DFT results

Hf3TiC4 (R-3m) | PBEsol | density of states within about 0.4 eV of the Fermi energy: 0.162 states/eV per atom